Calculations on Zr2Mo2C3 (space group No. 2) with LDA yield a density of electronic states g(E) within roughly 0.4 eV on either side of the Fermi level of 0.454 states/eV per atom.
Calculations on a neutral Sr interstitial in Sr2Ga2Ge (space group C2/m) (30-atom cell) with HSE06 yield a density of electronic states g(E) within roughly 0.4 eV on either side of the Fermi level of 0.283 states/eV per atom.
Calculations on a neutral vacant Te site (next to 2 Bi and 4 In) in In3BiTe4 (space group No. 139) (simulation box of 32 atoms) with vdW-DF2 yield a density of electronic states g(E) within roughly 0.4 eV on either side of the Fermi level of 0.425 states/eV per atom.
Calculations on Zr on the Ta site in Ta2IrGa3 (space group No. 194) (site fraction 1/12) with HSE06 yield a density of electronic states g(E) within roughly 0.4 eV on either side of the Fermi level of 0.414 states/eV per atom.
Calculations on F substituting for O (site 2 of 2) in Cs4O5At (space group I4) (1 in 15) with HSE06 yield a density of electronic states g(E) within roughly 0.4 eV on either side of the Fermi level of 0.183 states/eV per atom.
With PBEsol, we obtain for a neutral vacant P site (next to 2 Mo, 1 Nb and 3 Ta) in TaNbMoP3 (space group No. 8) (simulation box of 36 atoms) a density of electronic states g(E) within roughly 0.4 eV on either side of the Fermi level of 0.438 states/eV per atom.
With rVV10, we obtain for VHf2Se6 (space group No. 162) a density of electronic states g(E) within roughly 0.4 eV on either side of the Fermi level of 0.472 states/eV per atom, a DOS spin polarization near EF of 72.11 % and a maximum local spin moment of 1.352 Bohr magnetons.
Calculations on TaW5As6 (space group No. 38) with HSE06 yield a density of electronic states g(E) within roughly 0.4 eV on either side of the Fermi level of 0.399 states/eV per atom.
With revTPSS, we obtain for MoIr3 (space group P63/mmc) a density of electronic states g(E) within roughly 0.4 eV on either side of the Fermi level of 0.645 states/eV per atom.
Calculations on neutral antisite Ta on the Ge sublattice (next to 1 Ge, 3 Hf and 5 Ta) in Hf2Ta3Ge4 (space group No. 14) (simulation box of 36 atoms) with LDA yield a density of electronic states g(E) within roughly 0.4 eV on either side of the Fermi level of 0.388 states/eV per atom.
With r2SCAN+rVV10, we obtain for Co on the Fe site (8-fold site) in Fe5Ge3 (space group No. 193) (site fraction 1/20) a density of electronic states g(E) within roughly 0.4 eV on either side of the Fermi level of 0.692 states/eV per atom, a DOS spin polarization near EF of -55.39 % and a maximum local spin moment of 2.826 Bohr magnetons.
Calculations on a neutral vacant Co site (site 3 of 3) in V2Co3NiSi6 (space group No. 160) (simulation box of 36 atoms) with PBEsol yield a density of electronic states g(E) within roughly 0.4 eV on either side of the Fermi level of 0.486 states/eV per atom.
Calculations on In on the Si site in dihafnium silicide (space group No. 140) (site fraction 1/8) with HSEsol yield a density of electronic states g(E) within roughly 0.4 eV on either side of the Fermi level of 0.350 states/eV per atom.
Calculations on Mg2LaSi2 (space group No. 139) with HSE03 yield a density of electronic states g(E) within roughly 0.4 eV on either side of the Fermi level of 0.381 states/eV per atom.
With r²SCAN, we obtain for neutral H in an interstitial position in CaCuF6 (space group No. 148) (simulation box of 32 atoms) a density of electronic states g(E) within roughly 0.4 eV on either side of the Fermi level of 0.225 states/eV per atom, a DOS spin polarization near EF of 98.44 %, a M_tot per cell of 5 Bohr magnetons and a maximum local spin moment of 0.787 Bohr magnetons.
With r2SCAN-L, we obtain for Bi on the Ta site in Sr2TaRuO6 (space group No. 225) (site fraction 1/4) a density of electronic states g(E) within roughly 0.4 eV on either side of the Fermi level of 0.261 states/eV per atom, a DOS spin polarization near EF of -71.70 %, a M_tot per cell of 5.973 Bohr magnetons and a maximum local spin moment of 1.268 Bohr magnetons.
Calculations on Au on the Pt site (next to 3 Pt and 9 Rh) in Rh7Pt5 (space group No. 12) (x_Au = 20%) with LDA yield a density of electronic states g(E) within roughly 0.4 eV on either side of the Fermi level of 1.608 states/eV per atom.
With PBEsol+D3(BJ), we obtain for a neutral In-on-As antisite in In3As2Sb (space group P-3m1) (24-atom cell) a density of electronic states g(E) within roughly 0.4 eV on either side of the Fermi level of 0.470 states/eV per atom.
Calculations on a neutral vacant Ag site in SrLa2Ag2Al7 (space group No. 12) (simulation box of 36 atoms) with HSE06 yield a density of electronic states g(E) within roughly 0.4 eV on either side of the Fermi level of 0.393 states/eV per atom.
With mBEEF, we obtain for Sc on the Y site in La2YSnN (space group No. 10) (site fraction 1/6) a density of electronic states g(E) within roughly 0.4 eV on either side of the Fermi level of 0.731 states/eV per atom.
With HSE06, we obtain for a neutral vacant Sc site (6-fold site) in Sc8ZrN6 (space group No. 148) (simulation box of 30 atoms) a density of electronic states g(E) within roughly 0.4 eV on either side of the Fermi level of 0.259 states/eV per atom.
Calculations on Y substituting for La in LaCu2Zn4 (space group I4/mmm) (1 in 4) with r2SCAN+SOC yield a density of electronic states g(E) within roughly 0.4 eV on either side of the Fermi level of 0.294 states/eV per atom.
With PBEsol, we obtain for IrIn2 (space group I4/mcm) a density of electronic states g(E) within roughly 0.4 eV on either side of the Fermi level of 0.529 states/eV per atom.
With LDA, we obtain for Sc on the Ti site in ZrTiTe4 (space group No. 10) (site fraction 1/4) a density of electronic states g(E) within roughly 0.4 eV on either side of the Fermi level of 0.377 states/eV per atom.